Calculated properties

Within HISS, Nb on Hf's site next to interstitial H in monoclinic HfO2 (space group P21/c) (net spin 1 μB at charge +1 and 0 μB at charge 0, in a metastable form at charge +1) is found to have a mass-weighted displacement ΔQ between the charge states (+1/0) of 4.60 amu^½ Å and a largest displacement of an atom between the charge states (+1/0) of 1.16 Å.
Cu on Ti's site in rutile TiO2 (space group P42/mnm) (net spin 5 μB at charge +2 and 4 μB at charge +1, in a metastable form at charge +1) was studied in DFT-HSE06 (remark: the same atoms are lower as another defect; depends on the cell's size), where its mass-weighted displacement ΔQ between the charge states (+2/+1) equals 3.41 amu^½ Å and its largest displacement of an atom between the charge states (+2/+1) equals 0.22 Å.
Ca on Al's site next to interstitial H in wurtzite AlN (space group P63mc) (net spin 1 μB at charge -1 and 0 μB at charge -2) was studied in DD-r²SCAN (remark: one charge is never the lowest (negative U); the pair isn't bound at some charges), where its mass-weighted displacement ΔQ between the charge states (-1/-2) equals 1.61 amu^½ Å and its largest displacement of an atom between the charge states (-1/-2) equals 0.26 Å.
Within DD-r²SCAN, Ir on Zr's site in monoclinic ZrO2 (space group P21/c) (net spin 0 μB at charge -1 and 1 μB at charge -2) (remark: one charge is never the lowest (negative U)) is found to have a mass-weighted displacement ΔQ between the charge states (-1/-2) of 15.24 amu^½ Å and a largest displacement of an atom between the charge states (-1/-2) of 1.03 Å.
Within DD-r²SCAN, a gallium–vacancy defect pair (Ga(In)–V(In)) in cubic indium oxide (In sites: CN = 6 to O, d_avg = 2.18 Å, and CN = 6 to O, d_avg = 2.19 Å, M = 1 μB (q = -2), 0 μB (q = -3), metastable at q = -2) (remark: one charge is never the lowest (negative U)) is found to have a mass-weighted displacement ΔQ between the charge states (-2/-3) of 3.02 amu^½ Å and a largest displacement of an atom between the charge states (-2/-3) of 0.17 Å.
A vacancy–vacancy defect pair (V(O)–V(O)) in sapphire (alumina) (total spin moment of 0 μB in the +2 charge state and 1 μB in the +1 charge state) was studied in DFT-r2SCAN, where its mass-weighted displacement ΔQ between the charge states (+2/+1) equals 1.42 amu^½ Å and its largest displacement of an atom between the charge states (+2/+1) equals 0.13 Å.
Within HISS, a gallium–vacancy defect pair (Ga(Si)–V(Si)) in 4H-silicon carbide (space group P6₃mc) (hexagonal–hexagonal Si site pair, spin magnetic moment per defect of 2 μB at charge -1 and 3 μB at charge -2) (remark: the same atoms are lower as another defect; the spin is unsure; may be a broken-symmetry spin state; the pair isn't bound at some charges) is found to have a mass-weighted displacement ΔQ between the charge states (-1/-2) of 0.70 amu^½ Å and a largest displacement of an atom between the charge states (-1/-2) of 0.07 Å.
Within HISS, Si on Hf's site next to a vacancy of O in HfZrO4 (space group Pc) (on the O site with 2 Hf + 1 Zr neighbours at a mean 2.11 Å, net spin 0 μB at charge 0 and 1 μB at charge -1, in a metastable form at charge 0) is found to have a mass-weighted displacement ΔQ between the charge states (0/-1) of 4.63 amu^½ Å and a largest displacement of an atom between the charge states (0/-1) of 0.62 Å.
Within HISS, an arsenic–carbon defect pair (As(Ge)–C(Ge)) in germanium (total spin moment of 1 μB in the 0 charge state and 0 μB in the -1 charge state) (remark: the pair isn't bound at some charges) is found to have a mass-weighted displacement ΔQ between the charge states (0/-1) of 1.52 amu^½ Å and a largest displacement of an atom between the charge states (0/-1) of 0.14 Å.
Within DFT-r2SCAN, a fluorine–hydrogen defect pair (Fᵢ–Hᵢ) in gallium nitride (total spin moment of 0 μB in the +2 charge state and 1 μB in the +1 charge state) (remark: the same atoms are lower as another defect; it has rearranged away from the named sites) is found to have a mass-weighted displacement ΔQ between the charge states (+2/+1) of 7.96 amu^½ Å and a largest displacement of an atom between the charge states (+2/+1) of 1.01 Å.
Within DD-r²SCAN, Bi on Ga's site in β-Ga2O3 (space group C2/m) (on the Ga site with 6 O neighbours at a mean 2.00 Å, net spin 0 μB at charge +2 and 1 μB at charge +1) is found to have a mass-weighted displacement ΔQ between the charge states (+2/+1) of 2.12 amu^½ Å and a largest displacement of an atom between the charge states (+2/+1) of 0.16 Å.
A carbon–germanium defect pair (C(Si)–Ge(Si)) in α-quartz silica (total spin moment of 1 μB in the -1 charge state and 0 μB in the -2 charge state) was studied in DFT-r2SCAN (remark: one charge is never the lowest (negative U); the same atoms are lower as another defect), where its mass-weighted displacement ΔQ between the charge states (-1/-2) equals 4.26 amu^½ Å and its largest displacement of an atom between the charge states (-1/-2) equals 0.34 Å.
Al on Si's site next to Al on Si's site in diamond cubic Si (space group Fd-3m) (net spin 0 μB at charge 0 and 1 μB at charge -1) was studied in HISS, where its mass-weighted displacement ΔQ between the charge states (0/-1) equals 1.85 amu^½ Å and its largest displacement of an atom between the charge states (0/-1) equals 0.23 Å.